Q: What does DFT (PBEsol) give for TaNbN2 (Amm2, #38) (remark: doubtful: it includes the strain energy of another functional's geometry)?
A: The heat of formation is -1.3 eV per atom.

Task: estimate the DFT (PBEsol) result for CoCu (Pmmn, #59) (remark: without LO-TO splitting).
Answer: highest Γ-point phonon frequency 277 1/cm